Computed values

Crystal & Functional & Remark & Resistance-area product [fΩ m²] & Average reflection probability R [%] & G/A (Landauer) [×10¹⁵ S/m²] \\
\hline
the Σ89 (994)[1-10] symmetric tilt grain boundary in bcc Ta & r2SCAN + Landauer transport & this method missed its lab check; may depend on the cell's size & 1.04 & 64.1 & 0.6165 \\
the Σ59 (553)[1-10] symmetric tilt grain boundary in rock-salt TiN & r2SCAN + Landauer transport & this method missed its lab check on pure metals' clean boundaries; may not be converged & 1.15 & 60.0 & 0.5224 \\